Computed values

Within r²SCAN+rVV10, a-InGaSnOx (In:Ga:Sn = 61:26:13) (remark: a learned potential made the glass) is found to have a constant-volume specific heat (harmonic approximation, 100 K) of 0.170 J/g·K, a constant-volume specific heat (harmonic approximation, 150 K) of 0.248 J/g·K, a constant-volume specific heat (harmonic approximation, 200 K) of 0.309 J/g·K, a constant-volume specific heat (harmonic approximation, 250 K) of 0.353 J/g·K, a constant-volume specific heat (harmonic approximation, 300 K) of 0.386 J/g·K and a constant-volume specific heat (harmonic approximation, 400 K) of 0.426 J/g·K. a-Se₀.₅₈Si₀.₄₂ was studied in r²SCAN+rVV10 (remark: a learned potential made the glass), where its constant-volume specific heat (harmonic approximation, 500 K) equals 0.411 J/g·K and its constant-volume specific heat (harmonic approximation, 600 K) equals 0.418 J/g·K. Within r²SCAN+rVV10, a-Si₀.₆La₀.₄O₁.₈ (remark: a learned potential made the glass) is found to have a constant-volume specific heat (harmonic approximation, 100 K) of 0.203 J/g·K, a constant-volume specific heat (harmonic approximation, 150 K) of 0.294 J/g·K, a constant-volume specific heat (harmonic approximation, 200 K) of 0.365 J/g·K, a constant-volume specific heat (harmonic approximation, 250 K) of 0.422 J/g·K, a constant-volume specific heat (harmonic approximation, 300 K) of 0.468 J/g·K and a constant-volume specific heat (harmonic approximation, 400 K) of 0.534 J/g·K. Within r²SCAN+rVV10, amorphous silicon calcium boron oxynitride (Ca/(Si+Ca+B) = 0.26, B/(Si+Ca+B) = 0.06, N/(N+O) = 0.45) (remark: a learned potential made the glass) is found to have a constant-volume specific heat (harmonic approximation, 100 K) of 0.243 J/g·K, a constant-volume specific heat (harmonic approximation, 150 K) of 0.394 J/g·K, a constant-volume specific heat (harmonic approximation, 200 K) of 0.521 J/g·K, a constant-volume specific heat (harmonic approximation, 250 K) of 0.628 J/g·K, a constant-volume specific heat (harmonic approximation, 300 K) of 0.716 J/g·K and a constant-volume specific heat (harmonic approximation, 400 K) of 0.846 J/g·K. Within r²SCAN+rVV10, a-Te₀.₆₁Sb₀.₃₉ (remark: a learned potential made the glass) is found to have a constant-volume specific heat (harmonic approximation, 100 K) of 0.169 J/g·K, a constant-volume specific heat (harmonic approximation, 150 K) of 0.184 J/g·K, a constant-volume specific heat (harmonic approximation, 200 K) of 0.190 J/g·K, a constant-volume specific heat (harmonic approximation, 250 K) of 0.193 J/g·K, a constant-volume specific heat (harmonic approximation, 300 K) of 0.195 J/g·K and a constant-volume specific heat (harmonic approximation, 400 K) of 0.197 J/g·K. Within r²SCAN+rVV10, a-Zr₀.₃₉Ti₀.₃₅Si₀.₂₆Ox (remark: a learned potential made the glass) is found to have a constant-volume specific heat (harmonic approximation, 500 K) of 0.700 J/g·K and a constant-volume specific heat (harmonic approximation, 600 K) of 0.731 J/g·K. Within r²SCAN+rVV10, a-Te₀.₇₈Sn₀.₁₅Se₀.₀₇ (remark: a learned potential made the glass) is found to have a constant-volume specific heat (harmonic approximation, 100 K) of 0.173 J/g·K, a constant-volume specific heat (harmonic approximation, 150 K) of 0.188 J/g·K, a constant-volume specific heat (harmonic approximation, 200 K) of 0.194 J/g·K, a constant-volume specific heat (harmonic approximation, 250 K) of 0.197 J/g·K, a constant-volume specific heat (harmonic approximation, 300 K) of 0.199 J/g·K and a constant-volume specific heat (harmonic approximation, 400 K) of 0.201 J/g·K. amorphous aluminum calcium silicon oxynitride (Ca/(Al+Ca+Si) = 0.19, Si/(Al+Ca+Si) = 0.16, N/(N+O) = 0.38) was studied in r²SCAN+rVV10 (remark: a learned potential made the glass), where its constant-volume specific heat (harmonic approximation, 100 K) equals 0.231 J/g·K, its constant-volume specific heat (harmonic approximation, 150 K) equals 0.396 J/g·K, its constant-volume specific heat (harmonic approximation, 200 K) equals 0.538 J/g·K, its constant-volume specific heat (harmonic approximation, 250 K) equals 0.656 J/g·K, its constant-volume specific heat (harmonic approximation, 300 K) equals 0.749 J/g·K and its constant-volume specific heat (harmonic approximation, 400 K) equals 0.879 J/g·K. Within r²SCAN+rVV10, a-Al₀.₇₁Si₀.₁₅Ca₀.₁₄O₁.₅ (remark: a learned potential made the glass) is found to have a constant-volume specific heat (harmonic approximation, 100 K) of 0.249 J/g·K, a constant-volume specific heat (harmonic approximation, 150 K) of 0.414 J/g·K, a constant-volume specific heat (harmonic approximation, 200 K) of 0.556 J/g·K, a constant-volume specific heat (harmonic approximation, 250 K) of 0.673 J/g·K, a constant-volume specific heat (harmonic approximation, 300 K) of 0.766 J/g·K and a constant-volume specific heat (harmonic approximation, 400 K) of 0.896 J/g·K. a-Ge₀.₄₇Se₀.₃Te₀.₂₃ was studied in r²SCAN+rVV10 (remark: a learned potential made the glass), where its constant-volume specific heat (harmonic approximation, 500 K) equals 0.282 J/g·K and its constant-volume specific heat (harmonic approximation, 600 K) equals 0.283 J/g·K. Within r²SCAN+rVV10, amorphous Zr87Y13 oxide (remark: a learned potential made the glass) is found to have a constant-volume specific heat (harmonic approximation, 500 K) of 0.539 J/g·K and a constant-volume specific heat (harmonic approximation, 600 K) of 0.557 J/g·K. a-Al₀.₆₂B₀.₃₂Mg₀.₀₆O₁.₄₇ was studied in r²SCAN+rVV10 (remark: a learned potential made the glass), where its constant-volume specific heat (harmonic approximation, 100 K) equals 0.252 J/g·K, its constant-volume specific heat (harmonic approximation, 150 K) equals 0.427 J/g·K, its constant-volume specific heat (harmonic approximation, 200 K) equals 0.582 J/g·K, its constant-volume specific heat (harmonic approximation, 250 K) equals 0.712 J/g·K, its constant-volume specific heat (harmonic approximation, 300 K) equals 0.819 J/g·K and its constant-volume specific heat (harmonic approximation, 400 K) equals 0.976 J/g·K. a-As-Te-Ge (30 at.% Te and 20 at.% Ge, balance As) was studied in r²SCAN+rVV10 (remark: a learned potential made the glass), where its constant-volume specific heat (harmonic approximation, 500 K) equals 0.272 J/g·K and its constant-volume specific heat (harmonic approximation, 600 K) equals 0.273 J/g·K. Within r²SCAN+rVV10, a-Sn₀.₅₆In₀.₂₄Si₀.₁₂W₀.₀₈O₁.₉₆ (remark: a learned potential made the glass) is found to have a constant-volume specific heat (harmonic approximation, 100 K) of 0.162 J/g·K, a constant-volume specific heat (harmonic approximation, 150 K) of 0.239 J/g·K, a constant-volume specific heat (harmonic approximation, 200 K) of 0.298 J/g·K, a constant-volume specific heat (harmonic approximation, 250 K) of 0.344 J/g·K, a constant-volume specific heat (harmonic approximation, 300 K) of 0.378 J/g·K and a constant-volume specific heat (harmonic approximation, 400 K) of 0.424 J/g·K. Within r²SCAN+rVV10, a-Ti₀.₅Zr₀.₃₂La₀.₁₈O₁.₉₁ (remark: a learned potential made the glass) is found to have a constant-volume specific heat (harmonic approximation, 500 K) of 0.595 J/g·K and a constant-volume specific heat (harmonic approximation, 600 K) of 0.616 J/g·K. Within r²SCAN+rVV10, a-Al₀.₇Sr₀.₃O₁.₃₅ (remark: a learned potential made the glass) is found to have a constant-volume specific heat (harmonic approximation, 500 K) of 0.753 J/g·K and a constant-volume specific heat (harmonic approximation, 600 K) of 0.786 J/g·K.